At the PBEsol level, RbFeO6Cl (space group P312) shows an atomic volume of 13.5 Å³ per atom. At the PBEsol level, LiCaZrAu (space group F-43m) (remark: without LO-TO splitting) shows a highest-frequency Γ mode without LO–TO splitting of 324 cm^-1. According to r2SCAN, tetragonal AgCuZnGeTe4 (space group I-4, No. 82) has an atomic volume of 28.9 Å³ per atom. At the HISS+SOC level, rhombohedral Ta2TiWC3 (space group R3m, No. 160) shows an electronic DOS in a window of about ±0.2 eV centered on the Fermi energy of 0.296 states/eV per atom. At the rSCAN level, hexagonal BaSi2 (barium disilicide) (space group P6/mmm, No. 191) ((11-20) in-plane biaxial strain of -2%) shows an electronic DOS in a window of about ±0.2 eV centered on the Fermi energy of 0.564 states/eV per atom and an average Fermi velocity of 5.817 10⁵ m/s. According to HSEsol+SOC, InGa7Se6S2 (space group P3m1) (-2% uniaxial strain along [11-20]) has a calculated bandgap energy of 1.84 eV. According to HSEsol, orthorhombic Ti2GaGe3 (space group Amm2, No. 38) has a calculated bandgap energy of 0.00 eV. At the r2SCAN level, orthorhombic In2S (indium(I) sulfide) (space group Cmcm, No. 63) (-4.5% equibiaxial strain in (001), other strain components zero) shows an electronic DOS in a window of about ±0.2 eV centered on the Fermi energy of 0.203 states/eV per atom, a strain energy E_s of 48.78 meV per atom and a mean in-plane stress σ_∥ (positive = tensile) of -8.016 GPa. According to PET-MAD-S 1.6 (machine-learned potential), ScMo2Si2 (space group P4/mbm) has an atomic volume of 15.2 Å³ per atom. According to r2SCAN, trigonal In4N3As (space group P3m1, No. 156) (uniaxial [0001] strain of -3.6%) (remark: doubtful: the k-mesh, or the interpolation on it, may be too coarse; without LO-TO splitting) has a highest-frequency Γ mode without LO–TO splitting of 551 cm^-1. According to PBEsol, tetragonal ordered ZrIn0.5Al0.5 (space group P4/mmm, No. 123) ((100) in-plane biaxial strain of +1%) has an atomic volume of 20.2 Å³ per atom. At the PBEsol level, orthorhombic Cs2CaICl3 (space group Immm, No. 71) shows a maximum zone-centre phonon frequency ω_max of the modelled cell of 254.3 cm^-1. According to r2SCAN+SOC, tetragonal Mg2TiCu (space group I4/mmm, No. 139) has an atomic volume of 17.5 Å³ per atom. According to PBEsol, Y2Ni2In (space group Immm) has a min. optical phonon freq. at Γ (imag. as negative) of 103.5 cm^-1. At the LDA level, tetragonal Tl2CdZnF6 (space group P4/mmm, No. 123) (pressurized to 6 GPa) shows a calculated bandgap energy of 3.23 eV. At the HSE06 level, tetragonal TiGaN2 (space group P4/mmm, No. 123) shows an electronic DOS in a window of about ±0.4 eV centered on the Fermi energy of 0.249 states/eV per atom.